Simulation summary

Task: estimate the DFT (PBEsol) result for the rutile phase of TiO$_2$ ((110) film at +1% biaxial strain, space group Imma, the ideal rutile cell's axes a ≤ b, single domain at 0 K and fixed strain) (remark: the same calculation in r2SCAN+rVV10 missed its lab check; undoped rutile TiO2 comes out much too soft).
Answer: large-signal out-of-plane permittivity over ±1 MV/cm 175, induced OOP polarization at a bias field of 1 MV/cm 15.39 μC/cm² and out-of-plane energy storage density at 1 MV/cm 6.82 J/cm³